First-principles data

Crystal	Space group	Case	Method	Result
Ga4SnO8	#12	(20-1) surface	r2SCAN meta-GGA	surface energy 0.83 J/m²
Ba2O(SeO4)	C2/m	-	r2SCAN meta-GGA	shear modulus 12 GPa; Young's modulus 32 GPa